Calculated properties

compound & space group & theory & bulk resistivity at room temperature [micro-ohm cm] \\
\hline
orthorhombic NiSeTe & Pmn21, #31 & r2SCAN & 35.9 \\